Simulation summary

ordered CdSe0.5Te0.5 (No. 156) by GGA-PBE -> theoretical smallest direct gap 0.233 eV
(110)-oriented rock salt TiN surface, 9.0 Å thin film by GGA-PBEsol (remark: doubtful: it includes the strain energy of another functional's geometry) -> specific surface energy 2.92 J/m^2